Simulation summary

r²SCAN predicts that Rb3FeO3 [C2/m] (remark: without scattering by spins) has a lattice thermal conductivity along a at 300 K by the Boltzmann equation in r2SCAN of 1.10 W/(m K), a lattice thermal conductivity along b at 300 K by the Boltzmann equation in r2SCAN of 0.72 W/(m K), a lattice thermal conductivity along c at 300 K by the Boltzmann equation in r2SCAN of 0.92 W/(m K), a mean lattice thermal conductivity with one isotope of each element at 300 K by the Boltzmann equation in r2SCAN of 0.93 W/(m K) and a lattice thermal conductivity in its best direction at 300 K by the Boltzmann equation in r2SCAN of 1.15 W/(m K).

r²SCAN gives Mg5SeS4 [I4/mmm] a lattice thermal conductivity along a at 300 K by the Boltzmann equation in r2SCAN of 8.48 W/(m K), a lattice thermal conductivity along b at 300 K by the Boltzmann equation in r2SCAN of 8.48 W/(m K), a lattice thermal conductivity along c at 300 K by the Boltzmann equation in r2SCAN of 5.80 W/(m K), a free path beyond which half of the heat is carried at 300 K by the Boltzmann equation in r2SCAN of 35.7 nm, a mean lattice thermal conductivity with one isotope of each element at 300 K by the Boltzmann equation in r2SCAN of 7.76 W/(m K) and a share of the heat-carrying phonons' scattering that is by four-phonon collisions at 300 K by the Boltzmann equation in r2SCAN of 14.0 %.